First-principles data

Formula & System & Method & Remark & Thermochemical threshold at 0 K [eV] \\
\hline
TeOCl2⁻ formation by electron attachment to gas-phase TeO2Cl2 with loss of a neutral oxygen atom & - & r²SCAN-D4//ωB97X-D3(BJ) & not checked against measurements & -0.69 \\
gas-phase dissociative electron attachment e⁻ + SnCl3(NHMe) → SnCl3⁻ + NHMe & - & B2GP-PLYP-D3(BJ)//ωB97X-D3(BJ) & not checked against measurements & -1.39 \\
CF3CH(CF2)OH⁺ formation from gas-phase (CF3)2CHOH (e⁻ + (CF3)2CHOH → CF3CH(CF2)OH⁺ + F + 2e⁻) & parent molecule: hexafluoroisopropanol & PBE0-D3(BJ)//ωB97X-D3(BJ) & - & 13.50 \\
neutral loss of CO on electron ionization of gaseous RuBr2(CO)2 (products: RuBr2(CO)⁺ + CO + 2 e⁻) & - & r²SCAN-D4//ωB97X-D3(BJ) & not checked against measurements; a ground state's spin is unsure & 10.76 \\